r²SCAN+rVV10 run on Si0.5Ge0.5(100)-(2×1), with one H on each dimer atom, after adsorbing 1.6 HF per nm², 1.23 nm² cell (remark: a rebuilt layer, which a real surface needn't reach; from a provisional projection; one random arrangement of the alloy) finished: bond-averaged ICOHP before surface treatment for the surviving backbonds to Ge and Si of a surface Si atom to which the treatment attaches 2 F = -5.52 eV, average ICOHP per intact back bond to Ge or Si on the modified surface, for surface Si coordinated by 2 added F = -5.89 eV